Calculated properties

Task: estimate the HSE06 result for Al3Ag4 (space group #12).
Answer: electronic density of states near the Fermi level (within about 0.2 eV) 0.253 states/eV per atom

Q: What does PBEsol give for MnSrCs2Br6 (space group #164)?
A: The bulk modulus B is 9 GPa.

Task: estimate the HSE06 result for a neutral interstitial B atom (B_{i}) in SnZr2 (space group #140) (in the zirconium-rich limit, using a cell of 24 atoms) (remark: doubtful: it includes the strain energy of another functional's geometry).
Answer: defect formation enthalpy ΔHf 1.1 eV

Q: What does rMS-RPBEl give for a neutral vacant Al site (Va_{Al}) (next to 4 P) in Al5NP4 (space group #82) (30-atom simulation cell, with respect to the elemental phases) (remark: doubtful: it includes the strain energy of another functional's geometry)?
A: The defect formation enthalpy ΔHf is 4.8 eV.

Q: What does PBEsol give for MnCo3Se4 (space group P-43m)?
A: The unit cell dimension a is 5.192 Å.

Q: What does r²SCAN give for Pt replacing Zn (Pt_{Zn}) in zinc oxide (space group #216) (sublattice concentration 1/16)?
A: The unit cell dimension a is 4.579 Å, the average bond length at the dopant site (4 nearest neighbors) is 2.171 Å and the volume change per atom is 1.757 %.

Task: estimate the r2SCAN+rVV10 result for cobalt dicyanamide (space group #136).
Answer: magnetic moment 0.3 Bohr magnetons per atom

Task: estimate the PET-OMAD-S (machine-learned potential) result for a neutral vacant Ge site (Va_{Ge}) (site 2 of 3) in AuPt3Ca2Ge4 (space group #115) (30-atom simulation cell, with respect to the elemental phases).
Answer: defect formation enthalpy ΔHf 1.4 eV